Computed values

Within ωB97M-V with measured sublimation enthalpies, the reaction 2 Al(CH3)3(g) + MoO2F2(g) → Mo(s) + 2 AlF(g) + 2 CO(g) + 3 H2(g) + 4 CH3(g) (remark: this method missed its lab check) is found to have a change in enthalpy on reaction, ΔH, at 298 K of 9.19 eV. the reaction Ru(CH3)Cp(CO)2(g) + 14 N2O(g) → Ru(s) + 8 CO2(g) + 4 H2(g) + 14 N2(g) was studied in CCSD(T) with measured sublimation enthalpies, where its change in enthalpy on reaction, ΔH, at 298 K equals -42.84 eV.